We ran r2SCAN+rVV10 on Ta5Se2 [I4/mmm, No. 139] and found that its density of states at the Fermi level with spin-orbit coupling is 0.62 per eV per atom.

We ran r2SCAN+rVV10 on Pr2BiN [P4/nmm, No. 129] and found that its density of states at the Fermi level with spin-orbit coupling is 0.13 per eV per atom.

When PtZn3 [I4/mmm, No. 139] is calculated with r2SCAN meta-GGA, the density of states at the Fermi level with spin-orbit coupling is 0.21 per eV per atom and the E_coh (SOC) is 2.82 eV per atom.

We ran r2SCAN meta-GGA on L10 MnIr [P4/mmm] and found that its density of states at the Fermi level with spin-orbit coupling is 0.46 per eV per atom and its E_coh (SOC) is 5.28 eV per atom.

When Hf2SnC MAX phase [P63/mmc] is calculated with r2SCAN meta-GGA, the density of states at the Fermi level with spin-orbit coupling is 0.38 per eV per atom.

We ran r2SCAN+U on BiCoRuO6 [P312, No. 149] and found that its density of states at the Fermi level with spin-orbit coupling is 0.21 per eV per atom.

When AgTe3 [Im-3m, No. 229] is calculated with r2SCAN+rVV10, the density of states at the Fermi level with spin-orbit coupling is 0.57 per eV per atom.

We ran r2SCAN meta-GGA on Pt2GaCrO8 [Cmmm] and found that its density of states at the Fermi level with spin-orbit coupling is 0.31 per eV per atom.